First-principles data

formula & symmetry & functional & result \\
\hline
InGd$_3$O$_6$ & R-3, rhombohedral & r²SCAN & average Gd Bader charge 2.13 e; average In Bader charge 1.93 e; average O Bader charge -1.39 e \\
Ag$_3$ScBa$_2$Sb$_4$ & P-4m2, tetragonal & r2SCAN+rVV10 & average Ba Bader charge 1.30 e; average Sc Bader charge 1.46 e; average Ag Bader charge -0.29 e; average Sb Bader charge -0.80 e \\
Al$_{10}$Ru$_2$La & Cmcm, orthorhombic & r²SCAN & average La Bader charge 1.29 e; average Ru Bader charge -4.84 e; average Al Bader charge 0.84 e \\
URbF$_5$ & P2$_1$/c, monoclinic & r2SCAN+U & average Rb Bader charge 0.93 e; average U Bader charge 2.91 e; average F Bader charge -0.77 e \\
monoclinic lithium manganese sulfate & - & r2SCAN+U & average Li Bader charge 0.91 e; average Mn Bader charge 1.64 e; average S Bader charge 4.11 e; average O Bader charge -1.46 e \\
SnF$_2$ (tin(II) fluoride) & P-3m1, trigonal & r2SCAN+rVV10 & average Sn Bader charge 1.62 e; average F Bader charge -0.81 e \\
Cs3Ag2CaBr9 & P-3m1 & r2SCAN+rVV10 & average Cs Bader charge 0.86 e; average Ag Bader charge 0.68 e; average Ca Bader charge 1.53 e; average Br Bader charge -0.61 e \\
RhRu$_3$ & Pmmn, orthorhombic & r²SCAN & average Ru Bader charge 0.07 e; average Rh Bader charge -0.21 e \\